First-principles data

Within AM05, VTa$_{4}$NbC$_{6}$ (P3m1) is found to have an electronic DOS in a window of about ±0.4 eV centered on the Fermi energy of 0.363 states/eV per atom. Zr substituting for Y in LaYRu2Si2 (P4mm) (1 in 4) was studied in HSEsol, where its electronic DOS in a window of about ±0.4 eV centered on the Fermi energy equals 0.472 states/eV per atom. Sn at the In position in La$_{3}$RhIn$_{3}$Si$_{2}$ (P31m) (1 in 9) was studied in r2SCAN+SOC, where its electronic DOS in a window of about ±0.4 eV centered on the Fermi energy equals 0.429 states/eV per atom. Within r2SCAN meta-GGA, InGaB$_{3}$Sb$_{5}$ (Cm) is found to have an electronic DOS in a window of about ±0.4 eV centered on the Fermi energy of 0.079 states/eV per atom. A neutral Ba vacancy in BaAgSn (P4/nmm) (24-atom cell) was studied in r2SCAN meta-GGA, where its electronic DOS in a window of about ±0.4 eV centered on the Fermi energy equals 0.657 states/eV per atom. Au substituting for Rh in Nb3Rh (Pm-3n) (6.25% Au) was studied in r2SCAN meta-GGA, where its electronic DOS in a window of about ±0.4 eV centered on the Fermi energy equals 0.844 states/eV per atom. A neutral Ga vacancy (site 3 of 3) in Sr2ZnGa4Al3 (P-4m2) (30-atom cell) was studied in WC, where its electronic DOS in a window of about ±0.4 eV centered on the Fermi energy equals 0.289 states/eV per atom. Mo at the Pt position in PtAg$_{3}$ (Pm$\bar{3}$m) (11.1% Mo) was studied in r2SCAN meta-GGA, where its electronic DOS in a window of about ±0.4 eV centered on the Fermi energy equals 0.304 states/eV per atom, its degree of spin polarisation around E$_{F}$ equals -1.34 %, its total spin magnetic moment of the cell equals 4.493 Bohr magnetons and its largest atomic spin magnetic moment equals 3.300 Bohr magnetons. IrRuPt8Ni2Si8 (Pm) was studied in DFT (PBEsol), where its electronic DOS in a window of about ±0.4 eV centered on the Fermi energy equals 0.412 states/eV per atom, its highest Γ-point phonon frequency of the simulation cell equals 409.6 cm-1 and its ΔE$_{mix}$ vs. Amm2 RuPt$_{4}$NiSi$_{4}$ and Amm2 IrPt$_{4}$NiSi$_{4}$ equals -0.816 meV/atom. N at the C position (site 2 of 6) in Ti$_{2}$Ta$_{2}$AlC$_{3}$ (P3m1) (16.7% N) was studied in DFT-LDA, where its electronic DOS in a window of about ±0.4 eV centered on the Fermi energy equals 0.322 states/eV per atom. WAl$_{3}$ (C2/m) was studied in HSE06 hybrid DFT, where its electronic DOS in a window of about ±0.4 eV centered on the Fermi energy equals 0.113 states/eV per atom. Pt at the Pd position (site 1 of 2) in D022 NbPd$_{3}$ (1 in 27) was studied in HSE06 hybrid DFT, where its electronic DOS in a window of about ±0.4 eV centered on the Fermi energy equals 0.355 states/eV per atom.